Calculated properties

Fm-3m LiF(100) on Pnma YCuS2(100) by r2SCAN+rVV10 -> work of separation 0.352 J/m², shortest distance across 2.24 Å, interface dipole -1.69 eV
GaP(111)B [F-43m]/Th3N4(0001) [R-3m] stack by r2SCAN+rVV10 -> work of separation 1.27 J/m², shortest distance across 1.84 Å, interface dipole 0.542 eV